DFT results

Crystal & Space group & System & Method & Result \\
\hline
trigonal Mo2SSe3 & P-3m1 & using the Ti2SSe3 cell parameters & LDA & density of states within about 0.4 eV of the Fermi level 0.704 states/eV per atom \\
monoclinic SnSi2Ge & Cm & - & HISS & volume 23.7 Å³/atom \\
orthorhombic V2W3C5 & Amm2 & - & HSEsol+SOC & density of states within about 0.2 eV of the Fermi level 0.466 states/eV per atom \\
monoclinic Zn2Pb2Bi3As & C2 & - & GGA-PBEsol & formation energy 0.15 eV/atom \\